Crystal, Space group, Case, Theory, Result
wurtzite AlN, -, -1.2% biaxial strain in the (0001) plane, PBEsol, elastic strain energy 4.736 meV per atom; average in-plane stress (σxx + σyy)/2 (tensile > 0) -5.657 GPa
Cs₂AgSbCl₆ double perovskite, Fm3̄m, "+3.6% biaxial strain in the (111) plane, other dimensions held", CHGNet 0.3.0 (machine-learned potential), elastic strain energy 10.67 meV per atom; average in-plane stress (σxx + σyy)/2 (tensile > 0) 1.419 GPa
KLiSe, P4/nmm, +0.75% biaxial strain in the (110) plane, AM05, elastic strain energy 0.336 meV per atom; average in-plane stress (σxx + σyy)/2 (tensile > 0) 0.385 GPa
BeTe, F4̄3m, +2.4% biaxial strain in the (110) plane, SCAN, elastic strain energy 10.70 meV per atom; average in-plane stress (σxx + σyy)/2 (tensile > 0) 3.092 GPa
wurtzite MgSe, -, +2% biaxial strain in the (0001) plane, PET-OMat-S+D3(BJ) (machine-learned potential), elastic strain energy 4.712 meV per atom; average in-plane stress (σxx + σyy)/2 (tensile > 0) 1.444 GPa
cuprite (Cu₂O), -, +1.5% uniaxial strain along [001], PET-OMat-S (machine-learned potential), "elastic strain energy -0.213 meV per atom; σ (uniaxial, tension positive) -0.311 GPa"
YNi₂B₂C, I4/mmm, -3% biaxial strain in the (001) plane, MACE-MPA-0 (machine-learned potential), elastic strain energy 21.04 meV per atom; average in-plane stress (σxx + σyy)/2 (tensile > 0) -11.06 GPa
layered LiCoO2, R-3m, -2% biaxial strain in the (10-10) plane, PET-OMAD-S+D3(BJ) (machine-learned potential), elastic strain energy 7.182 meV per atom; average in-plane stress (σxx + σyy)/2 (tensile > 0) -7.664 GPa
cubic SrF₂, -, -1.2% biaxial strain in the (001) plane, PBEsol, elastic strain energy 2.408 meV per atom; average in-plane stress (σxx + σyy)/2 (tensile > 0) -1.694 GPa
MgZnSSe, Pmm2, +0.8% biaxial strain in the (010) plane, PET-OMat-S (machine-learned potential), elastic strain energy 0.960 meV per atom; average in-plane stress (σxx + σyy)/2 (tensile > 0) 0.800 GPa
hcp Hf, -, +4.5% shear strain between [1-100] and [11-20], PET-OMat-S (machine-learned potential), elastic strain energy 8.447 meV per atom; shear stress 2.646 GPa
beta-SiC, -, +1.5% uniaxial strain along [111], GFN1-xTB (tight binding), "elastic strain energy 3.200 meV per atom; σ (uniaxial, tension positive) 6.041 GPa"